Simulation summary

Q: What does r²SCAN give for Ba3WO6 (#2)?
A: The elastic stiffness constant C45 is 1.3 GPa, the elastic stiffness constant C46 is -8.5 GPa and the elastic stiffness constant C56 is 5.3 GPa.

Q: What does r²SCAN give for Zr4CNS2 (P-3m1)?
A: The elastic stiffness constant C11 is 290 GPa, the elastic stiffness constant C12 is 109 GPa, the elastic stiffness constant C13 is 113 GPa, the elastic stiffness constant C33 is 323 GPa, the elastic stiffness constant C44 is 131 GPa and the elastic stiffness constant C14 is -2.9 GPa.

Task: estimate the r²SCAN result for YRh3Cu2 (#191).
Answer: elastic stiffness constant C11 255 GPa, elastic stiffness constant C12 137 GPa, elastic stiffness constant C13 113 GPa, elastic stiffness constant C33 264 GPa and elastic stiffness constant C44 70.3 GPa

Q: What does r²SCAN give for Tm4Ni2InGe4 (C2/m)?
A: The elastic stiffness constant C44 is 75.7 GPa, the elastic stiffness constant C55 is 54.1 GPa, the elastic stiffness constant C66 is 71.4 GPa, the elastic stiffness constant C15 is -12.0 GPa, the elastic stiffness constant C25 is 8.8 GPa and the elastic stiffness constant C35 is 2.5 GPa.